Computed values

Crystal; Functional; Remark; Result
tetragonal ZnSnAs2(110) grown on cubic ZnSe(110); r2SCAN+rVV10 with dielectric-dependent hybrid r2SCAN band edges; not checked against measurements; "band offset VBM(ZnSnAs2) − VBM(ZnSe) 1.23 eV; band offset CBM(ZnSnAs2) − CBM(ZnSe) -0.90 eV"
crystalline Pd3Pt in contact with a-Al2O3, interfacial oxygen 7 nm⁻²; r²SCAN; a learned potential made the glass; "vacuum WF of the gate electrode with the dielectric removed 6.216 eV; unrelaxed work of adhesion 1.634 J/m2"
LaScO3/KNbO3 heterojunction, pseudomorphic on K0.5Ag0.5Ta0.5Sb0.5O3(001); a dielectric-dependent hybrid + spin-orbit coupling; this method failed a lab check: barrier for electrons; band offset CBM(KNbO3) − CBM(LaScO3) -3.318 eV
C49-TiSi2 on Si(001), with segregated Mg; r²SCAN; -; interface energy per unit area 1.58 J/m2
GaIn in contact with a-SiO2; r²SCAN; a learned potential made the glass; "effective metal work function 4.061 eV; vacuum WF of the gate electrode with the dielectric removed 4.012 eV; unrelaxed work of adhesion 0.126 J/m2"
trigonal Te(10-10) covered by tetragonal HgCdTe2(001) [zincblende (100)]; r2SCAN+rVV10; -; "work of separation W_sep 0.28 J/m2; smallest cross-interface atomic separation 3.41 Å; interface dipole Δ 0.14 eV"
Pm-3m TiRu(110) on P-62m SrAs(10-10); r2SCAN+rVV10 with HSE06 band edges; this method failed a lab check: a barrier's change between two metals on one substrate; "electron Schottky barrier -0.06 eV; hole Schottky barrier 0.63 eV"
α2-Ti3Al(10-10) deposited on tetragonal LaCuOSe(100); r2SCAN+rVV10 with HSE06 band edges; this method failed a lab check: a barrier's change between two metals on one substrate; "electron Schottky barrier 1.10 eV; hole Schottky barrier 1.53 eV"